Simulation summary

## hexagonal Y3AuIn3Ge2 in P-62m
r²SCAN results
cell volume per atom: 22.8 Å^3/atom

## rhombohedral Na3CePu3S8 in R-3m
r2SCAN+rVV10 results
cell volume per atom: 24.8 Å^3/atom